DFT results

Crystal  Case  Theory  Remark  Result
a-In-Zn-O (cation ratio In:Zn = 1:1)  O atom (bonded to 3 In and 1 Zn at 2.06 to 2.16 Å), pristine, quenched model 5  HSE06 on r2SCAN geometries  such values missed their lab check; a learned potential made the glass  quadrupole coupling C_Q of ¹⁷O -3.61 MHz
a-Ga-Zn-O (cation ratio Ga:Zn = 2:1)  O atom (bonded to 1 Ga and 2 Zn at 1.81 to 1.95 Å), pristine, quenched model 5  HSE06 on r2SCAN geometries  such values missed their lab check; a learned potential made the glass  quadrupole coupling C_Q of ¹⁷O 4.67 MHz
a-In-Zn-O (cation ratio In:Zn = 5:1)  O atom (bonded to 3 In and 1 Zn; 2.80 Å from the defect) at an O vacancy holding two H (charge 0; as two H on metals; the missing O was bonded to 3 In; nearest metals In at 2.0 Å, In at 2.3 Å, In at 2.5 Å, Zn at 2.9 Å and In at 3.4 Å)  r²SCAN  such values missed their lab check; a learned potential made the glass  quadrupole coupling C_Q of ¹⁷O 2.81 MHz; field-gradient asymmetry η 0.65
amorphous InGaZnO_x (In/Ga/Zn molar ratio 3/2/1)  O atom (bonded to 4 In; 2.96 Å from the defect) at interstitial H (charge -1; as H on metal; nearest metals Ga at 1.6 Å, In at 2.3 Å, Zn at 2.7 Å, In at 2.8 Å and In at 3.3 Å)  LAK on r2SCAN geometries  such values missed their lab check; a learned potential made the glass; usually not the lowest form at this charge  quadrupole coupling C_Q of ¹⁷O -1.30 MHz
a-Ga-Zn-O (cation ratio Ga:Zn = 1:2)  O atom (bonded to 1 Ga and 3 Zn; 3.90 Å from the defect) at interstitial H (charge -1; as a hydroxyl; nearest metals Zn at 2.5 Å, Ga at 2.5 Å, Zn at 2.6 Å, Zn at 2.7 Å and Zn at 3.0 Å)  HSE06 on r2SCAN geometries  such values missed their lab check; a learned potential made the glass; metals trap two of the electrons, and in HSE06 such forms are almost never as stable as charge +1; includes a lasting rearrangement of the glass  quadrupole coupling C_Q of ¹⁷O 3.43 MHz
a-In-Zn-O (cation ratio In:Zn = 2:1)  O atom (bonded to 2 In and 2 Zn; 3.71 Å from the defect) at an O vacancy holding one H (charge +1; as H on metal; the missing O was bonded to 3 In and 1 Zn; nearest metals In at 2.1 Å, In at 2.2 Å, In at 2.5 Å, Zn at 2.7 Å and In at 3.6 Å)  LAK on r2SCAN geometries  such values missed their lab check; a learned potential made the glass; includes a lasting rearrangement of the glass  quadrupole coupling C_Q of ¹⁷O -2.68 MHz
amorphous InGaZnO_x (In/Ga/Zn molar ratio 5/1/6)  O atom (bonded to 2 In and 2 Zn at 1.94 to 2.25 Å), pristine, quenched model 7  r²SCAN  such values missed their lab check; a learned potential made the glass  quadrupole coupling C_Q of ¹⁷O -3.30 MHz; field-gradient asymmetry η 0.63
a-In2O3  O atom (bonded to 4 In; 3.57 Å from the defect) at an O vacancy (charge 0; the missing O was bonded to 4 In; nearest metals In at 2.0 Å, In at 2.1 Å, In at 2.3 Å, In at 2.8 Å and In at 3.4 Å)  LAK on r2SCAN geometries  such values missed their lab check; a learned potential made the glass; the structure isn't a minimum in HSE06; it may ionize in a larger cell  quadrupole coupling C_Q of ¹⁷O -1.74 MHz
amorphous In-Ga oxide (In:Ga = 1:5)  O atom (bonded to 3 Ga; 2.59 Å from the defect) at an O vacancy with one H 2.2 Å away (charge -1; as H on metal; the missing O was bonded to 3 Ga; the metals nearest to the vacant site are Ga at 1.5 Å, Ga at 1.6 Å, Ga at 2.2 Å, In at 3.2 Å and Ga at 3.4 Å)  r²SCAN  such values missed their lab check; a learned potential made the glass; metals trap two of the electrons, and in HSE06 such forms are almost never as stable as charge +1  quadrupole coupling C_Q of ¹⁷O 6.12 MHz; field-gradient asymmetry η 0.48
a-In-Zn-O (cation ratio In:Zn = 1:5)  O atom (bonded to 3 In and 1 Zn; 3.60 Å from the defect) at an O vacancy holding one H (charge -1; as H on metal; the missing O was bonded to 1 In and 3 Zn; nearest metals Zn at 1.6 Å, Zn at 1.9 Å, In at 2.1 Å, Zn at 2.5 Å and Zn at 3.1 Å)  r²SCAN  such values missed their lab check; a learned potential made the glass; it may ionize in a larger cell; metals trap two of the electrons, and in HSE06 such forms are almost never as stable as charge +1  quadrupole coupling C_Q of ¹⁷O 2.97 MHz; field-gradient asymmetry η 0.14
a-In-Ga-O (cation ratio In:Ga = 1:2)  O atom (bonded to 1 In and 2 Ga; 2.83 Å from the defect) at an O vacancy (charge +2; the missing O was bonded to 2 In and 1 Ga; nearest metals Ga at 2.2 Å, In at 2.5 Å, Ga at 2.5 Å, In at 2.9 Å and In at 3.5 Å)  HSE06 on r2SCAN geometries  such values missed their lab check; a learned potential made the glass; the sign means little, as η is near 1  quadrupole coupling C_Q of ¹⁷O -4.67 MHz
amorphous InGaZnO_x (In/Ga/Zn molar ratio 2/3/1)  O atom (neighbours Zn at 1.93 Å (which has 4 O), In at 2.08 Å (4 O), In at 2.10 Å (5 O); 2.38 Å from the defect) at an O vacancy holding two H (charge 0; as two H on metals; the missing O was bonded to 2 In and 1 Ga; nearest metals Ga at 1.8 Å, In at 2.1 Å, In at 2.5 Å, Ga at 3.0 Å and Zn at 3.0 Å)  HSE06 on r2SCAN geometries  such values missed their lab check; a learned potential made the glass  quadrupole coupling C_Q of ¹⁷O 4.97 MHz; field-gradient asymmetry η 0.26